Computed values

interstitial F in the subsurface of Si-terminated C54-TiSi2(111), axes a < b < c, 1.5 F atoms/nm², most stable site up to 2.15 Å deep | rev-vdW-DF2 (remark: the clean surface is partly reconstructed) | vibrational frequency of F in the fixed host (lowest of three modes) 210 cm⁻¹ | vibrational frequency of F in the fixed host (middle of three modes) 352 cm⁻¹ | vibrational frequency of F in the fixed host (highest of three modes) 462 cm⁻¹
F(ads) on the (Al,Sc)-terminated (111) face of Al3Sc, weakest-bound F at 10.3 atoms/nm² (9/cell), most stable site, others still adsorbed | rev-vdW-DF2 (remark: metastable, as a structure with a displaced host atom lies lower) | vibrational frequency of F in the fixed host (lowest of three modes) 245 cm⁻¹ | vibrational frequency of F in the fixed host (middle of three modes) 299 cm⁻¹ | vibrational frequency of F in the fixed host (highest of three modes) 327 cm⁻¹